Calculated properties

Compound  Case  Functional  Remark  Isotropic hyperfine constant a(²⁹Si) [MHz]  ²⁹Si anisotropic HFCC A_aniso (A∥ = A_iso + 2A_aniso) [MHz]
4H-SiC  F_C–V_C, 4H polytype, charge 0, spin 1/2, on the quasi-cubic site of C and the quasi-cubic site of C, about C1 symmetry, nucleus: Si with 4 C at 1.87 to 1.89 Å, 2.9 Å from the atom with the most spin  PBEsol on HSE06 geometries  the isotropic part lacks core polarization  -31.7  -1.53
Si  Al_Si–S_Si, charge 0, spin 1/2, about Cs symmetry, nucleus: Si with 4 Si at 2.35 to 2.36 Å, 3.65 Å from the atom with the most spin, mean of 2 alike  PBEsol on HSE06 geometries  the isotropic part lacks core polarization  -24.7  -1.52
beta-Si₃N₄  Mn_Si, charge +1, spin 1, about Cs symmetry, nucleus: Si with 4 N at 1.72 to 1.78 Å, 3.02 Å from the atom with the most spin  PBEsol on HSE06 geometries  the isotropic part lacks core polarization  -8.73  -1.01